- hcp rhodium, (0001) facet, 13.2 Å film: PBE mean nearest-neighbour distance 2.684 Å, geometric slab thickness excluding atomic radii 10.91 Å, separation of the closest pair of atoms 2.677 Å
- L12 Ag3Mg (Pm-3m, no. 221), (111) facet, 4.7 Å film: PBEsol mean nearest-neighbour distance 2.869 Å, geometric slab thickness excluding atomic radii 2.372 Å, separation of the closest pair of atoms 2.866 Å
- rock-salt cadmium oxide, (001) facet, 4.7 Å film: PBEsol mean nearest-neighbour distance 2.337 Å, geometric slab thickness excluding atomic radii 2.369 Å, separation of the closest pair of atoms 2.337 Å
- 1T-palladium ditelluride, (11-20) facet, 6.1 Å film: PBEsol mean nearest-neighbour distance 2.620 Å, geometric slab thickness excluding atomic radii 3.842 Å, separation of the closest pair of atoms 2.592 Å
- BaIPSr (R3m, no. 160), (11-20) facet, 4.6 Å film: PBEsol mean nearest-neighbour distance 2.962 Å, geometric slab thickness excluding atomic radii 2.635 Å, separation of the closest pair of atoms 2.815 Å
- FeB-type titanium monosilicide (Pnma, no. 62), (010) facet, 7.2 Å film: PBEsol mean nearest-neighbour distance 2.435 Å, geometric slab thickness excluding atomic radii 5.630 Å, separation of the closest pair of atoms 2.349 Å
- Ge2PbSi (R3m, no. 160), (11-20) facet, 8.3 Å film: PBEsol mean nearest-neighbour distance 2.489 Å, geometric slab thickness excluding atomic radii 7.574 Å, separation of the closest pair of atoms 2.407 Å
- BaS2Sn (P21/c, no. 14), (010) facet, 5.9 Å film: LDA mean nearest-neighbour distance 2.650 Å, geometric slab thickness excluding atomic radii 3.061 Å, separation of the closest pair of atoms 2.515 Å